Computed values

According to HSE06 hybrid DFT, a sheet of HfSn<sub>2</sub>Te<sub>6</sub> has a calculated band gap of 0.00 eV. At the DFT (PBEsol) level, AgSc<sub>4</sub>AlSe<sub>8</sub> (P-42m, no. 111) shows a calculated band gap of 1.61 eV. According to HSE06 hybrid DFT, Ti<sub>2</sub>NbSb (Ama2, no. 40) (-2.25% biaxial strain in (001), no Poisson relaxation) has a calculated band gap of 0.00 eV. According to HSE03, YCo<sub>2</sub>NiGa<sub>4</sub> (R-3m, no. 166) has a calculated band gap of 0.00 eV. At the HSE06@PBE level, Cs<sub>2</sub>HI (P4/mbm, no. 127) (+0.5% equibiaxial strain in (001)) shows a calculated band gap of 3.82 eV. At the GW (G0W0 from r2SCAN) level, ordered MgGa<sub>0.5</sub>Al<sub>1.5</sub>O<sub>4</sub> (R3m, no. 160) (+1.2% equibiaxial strain in (10-10)) shows a calculated band gap of 6.33 eV. According to DD-r2SCANH, C<sub>8</sub>H<sub>10</sub>N<sub>2</sub>O<sub>3</sub> (Cc, no. 9) (under 2 GPa pressure) has a calculated band gap of 4.77 eV. At the HSE06 hybrid DFT level, CaPt<sub>4</sub>Ag (F-43m, no. 216) shows a calculated band gap of 0.00 eV.